Calculations on interstitial O diffusion in molybdenum phosphide MoP [P-6m2] (along the slowest axis, only weakly anisotropic) with r²SCAN+rVV10 + harmonic transition-state theory on rescaled r²SCAN geometries and vibrations (remark: not checked against measurements) yield a log₁₀ D (D in m²/s) at 100 °C of -37.8, a log₁₀ D (D in m²/s) at 400 °C of -23.5, a log₁₀ D (D in m²/s) at 800 °C of -16.8, an effective activation energy of diffusivity, −kB d(ln D)/d(1/T), at 400 °C of 2.39 eV and a log₁₀ of the diffusivity prefactor in m²/s at 400 °C of -5.6.
With PBEsol on r²SCAN geometries, we obtain for the recoil ejection of Cl from the surface of rearranged amorphous InGaZnO4 with OH, then modified by adding 0.9 HCl per nm² (T = 0 K, cell area A = 1.16 nm², outward recoil ⊥ surface, outermost Cl bound to 1 surface In) (remark: not checked against measurements; a learned potential made the glass) an unrelaxed removal energy of neutral Cl (all atoms fixed) of 4.18 eV.
Calculations on an O atom (of a hydroxyl; neighbours Ga at 1.83 Å (which has 4 O), Ga at 2.07 Å (5 O); H at 0.983 Å; 0.98 Å from the defect) at interstitial H (charge +1; as a hydroxyl; nearest metals Ga at 2.3 Å, Ga at 2.6 Å, Ga at 2.6 Å, Ga at 2.7 Å and Ga at 2.9 Å) in indium gallium oxide (amorphous, 1 In per 5 Ga) (smeared by 1 eV, energy axis anchored to the peak position measured for ZnO) with r²SCAN with a full core hole (remark: not checked against measurements; a learned potential made the glass) yield an O K-edge XANES peak height (absolute cross section, peak 1 of 3) of 0.89 Mb, an O K-edge XAS peak cross-section (peak 2 of 3) of 1.31 Mb and a peak absorption cross section σ_peak at the oxygen K edge (3rd peak out of 3) of 0.38 Mb.
With transition-state theory on HSE06-D3(BJ)//r²SCAN+rVV10, we obtain for the reaction O-H* + O-Mg(OH)* → (O)2Mg* + H2O (condensation; following O-H* + MgCp2 → O-Mg(C5H5)* + CpH and then O-Mg(C5H5)* + H2O → O-Mg(OH)* + CpH; the grafted Mg is bonded to one O and two OH of the surface) on hydroxylated Al2O3(0001) of the α phase, with 15.3 bridging OH groups per nm² (in-plane supercell area of 1.37 nm²) (remark: not checked against measurements; the products lie above the transition state) a decadic logarithm of the unimolecular rate constant in s⁻¹ for barrier crossing at 100 °C of 9.8, a decadic logarithm of the unimolecular rate constant in s⁻¹ for barrier crossing at 200 °C of 10.4, a decadic logarithm of the unimolecular rate constant in s⁻¹ for barrier crossing at 300 °C of 10.8 and a decadic logarithm of the unimolecular rate constant in s⁻¹ for barrier crossing at 400 °C of 11.1.
With GGA-PBEsol, we obtain for a lone V ad-atom on Rh(111) an adatom–Rh bond length (shortest) at the lowest-barrier diffusion transition state of 2.13 angstrom, a height above the topmost atom of the clean surface at the saddle point of the lowest-barrier hop of 1.58 angstrom, a Bader charge in the transition state (TS) of the easiest hop of 0.92 e and a magnitude of the adatom's Hirshfeld magnetic moment (spin only) at the easiest hop's transition state of 0.00 Bohr magnetons.
Calculations on the Co-Mn pair (Co on Cu's site and Mn on Cu's site) in Cu [Fm-3m] (108-site supercell, 3.57 Å apart, on lattice sites 3.57 Å apart, sharing 4 host neighbours, parallel moments) with r2SCAN meta-GGA (remark: not checked against measurements; a lower filling of the d orbitals may be missing) yield an energy of another magnetic state above this one, with antiparallel moments of 0.010 eV.
With RPBE on rescaled r²SCAN geometries, we obtain for an unsupported (10-10) film with a thickness of 1.17 nm, made of intermetallic Pd2Al3 [P-3m1] (10-atomic-layer slab, Al termination on both surfaces, 300 K, current ∥ [1-210]) (remark: not checked against measurements) a G_ball/W of 7.09 G₀/nm, a ballistic electrical conductance divided by cross-section area of 0.463 ×10¹⁵ S/m², a ballistic conductance per unit area relative to bulk of 0.849 and a fraction of bulk conductivity at the same constant scattering time of 0.734.
Calculations on the reaction Ge-Se + CH3OH → Ge-OCH3 + H-Se of one molecule with one Ge-Se bond in amorphous GeSe network (single representative bond, d(Ge–Se) = 2.42 Å, ∠Ge–Se–Ge = 93°, attacked Ge bonded to 3 Se + 1 Ge, leaving Se to 2 Ge) with r²SCAN+rVV10 (remark: this method missed its lab check on reaction energies; a learned potential made the glass; other bonds change too) yield a net reaction energy E_rxn (reference: molecule in vacuum and empty glass matrix, negative values favorable) of 1.70 eV.
With rev-vdW-DF2, we obtain for the surface reaction Mo(CH2CHCHCH2)3_ads → Mo(CH2CHCHCH2)2(CH2CHCHCH)_ads + H_ads on single-crystal Mo(110) a magnitude of the imaginary frequency at the transition state in the rigid-slab approximation of 783 1/cm, a net atomic Bader charges summed over the adsorbate in the transition state of -3.15 e and a ZPE correction to the forward barrier of -0.13 eV.
With r2SCAN meta-GGA, we obtain for La migration by the vacancy mechanism in Ta2C [P-3m1] (on Ta's site, paired with a vacancy of Ta) (remark: this method missed its lab check) an extrinsic diffusion activation energy (fixed vacancy concentration) of 2.06 eV.
With HSE06 hybrid DFT, we obtain for the Mn_i–Au_Si complex in c-Si (charge +1, spin 3/2, about C3v symmetry, nucleus: Au with 4 Si at 2.34 to 2.50 Å and 1 Mn at 2.57 Å, part of the defect, 2.57 Å from the atom with the most spin) (remark: may be spin-contaminated; sensitive to the k-mesh) a spin-up minus spin-down electron count in the atom's Voronoi cell of -0.259 electrons, an integrated s spin density inside the atomic PAW sphere of 0.005 electrons, a p-orbital spin population in the atom's PAW sphere of -0.114 electrons and a d-projected spin magnetization within the atom's PAW sphere of -0.072 electrons.
Calculations on Zn_i at the 30° Ga-core Shockley partial in gallium antimonide GaSb [F-43m] (Burgers vector 1/6⟨112⟩, line along ⟨110⟩, glide plane (111), core structure: glide set, with its core atoms paired along the line, one defect per 17.3 Å of line) with r2SCAN meta-GGA (remark: this method missed its lab check in Si) yield a defect–dislocation binding energy at EF = EV + 0.09 eV, positive for attraction of 0.76 eV and a defect–dislocation binding energy at EF = EV + 0.36 eV, positive for attraction of 0.76 eV.